Within r2SCAN meta-GGA, CaPt2B in P6222 is found to have a r2SCAN electron-phonon resistivity at 300 K in the lowest-resistivity direction of 32.15 micro-ohm cm, a resistivity ratio of the least conductive to the most conductive direction at the r2SCAN level of 2.82, a phonon-limited resistivity at 77 K from the Ziman formula (r2SCAN) of 9.17 micro-ohm cm, a phonon-limited (1/ρ)(dρ/dT) at T = 300 K of 0.392 % per K, an electron transport lifetime τ_tr at 300 K (Drude model, r2SCAN) of 7.7 fs and a Drude plasma frequency calculated with r2SCAN of 3.35 eV.

Ti2ReIr in Fm-3m, #225 was studied in r2SCAN meta-GGA, where its r2SCAN electron-phonon resistivity at 300 K in the lowest-resistivity direction equals 7.10 micro-ohm cm, its resistivity ratio of the least conductive to the most conductive direction at the r2SCAN level equals 1, its phonon-limited resistivity at 77 K from the Ziman formula (r2SCAN) equals 0.71 micro-ohm cm, its r2SCAN phonon-limited TCR at 300 K equals 0.40 % per K, its electron mean free time in the Drude model at 300 K equals 58.5 fs and its Drude plasma frequency calculated with r2SCAN equals 3.43 eV.

CaLaSi2H2 in Amm2, #38 was studied in r2SCAN meta-GGA, where its r2SCAN electron-phonon resistivity at 300 K in the lowest-resistivity direction equals 23.24 micro-ohm cm, its resistivity ratio of the least conductive to the most conductive direction at the r2SCAN level equals 3.39, its phonon-limited resistivity at 77 K from the Ziman formula (r2SCAN) equals 5.39 micro-ohm cm, its r2SCAN phonon-limited TCR at 300 K equals 0.404 % per K, its electron transport lifetime τ_tr at 300 K (Drude model, r2SCAN) equals 10.7 fs and its Drude plasma frequency calculated with r2SCAN equals 3.30 eV.

LaNi2Si2 in I4/mmm, #139 was studied in r2SCAN meta-GGA, where its r2SCAN electron-phonon resistivity at 300 K in the lowest-resistivity direction equals 19.12 micro-ohm cm, its resistivity ratio of the least conductive to the most conductive direction at the r2SCAN level equals 1.72, its phonon contribution to the electrical resistivity at 77 K (Ziman formula) equals 4.40 micro-ohm cm, its r2SCAN phonon-limited TCR at 300 K equals 0.36 % per K, its electron transport lifetime τ_tr at 300 K (Drude model, r2SCAN) equals 8.6 fs and its Drude plasma frequency calculated with r2SCAN equals 4.64 eV.

BaPdPb3 in I4mm, #107 was studied in r2SCAN meta-GGA, where its r2SCAN electron-phonon resistivity at 300 K in the lowest-resistivity direction equals 24.00 micro-ohm cm.

Within r2SCAN meta-GGA, L12 LaTl3 in Pm-3m is found to have a r2SCAN electron-phonon resistivity at 300 K in the lowest-resistivity direction of 22.59 micro-ohm cm, a resistivity ratio of the least conductive to the most conductive direction at the r2SCAN level of 1, a phonon-limited resistivity at 77 K from the Ziman formula (r2SCAN) of 5.20 micro-ohm cm, a r2SCAN phonon-limited TCR at 300 K of 0.34 % per K, an electron transport lifetime τ_tr at 300 K (Drude model, r2SCAN) of 6.7 fs and a Drude plasma frequency calculated with r2SCAN of 5.67 eV.

CaRu2As2 in I4/mmm, #139 was studied in r2SCAN meta-GGA, where its r2SCAN electron-phonon resistivity at 300 K in the lowest-resistivity direction equals 15.91 micro-ohm cm, its resistivity ratio of the least conductive to the most conductive direction at the r2SCAN level equals 1.76, its phonon contribution to the electrical resistivity at 77 K (Ziman formula) equals 3.82 micro-ohm cm, its r2SCAN phonon-limited TCR at 300 K equals 0.36 % per K, its electron transport lifetime τ_tr at 300 K (Drude model, r2SCAN) equals 15.0 fs and its Drude plasma frequency calculated with r2SCAN equals 3.82 eV.

Within r2SCAN meta-GGA, β-Ta2H is found to have a r2SCAN electron-phonon resistivity at 300 K in the lowest-resistivity direction of 11.04 micro-ohm cm.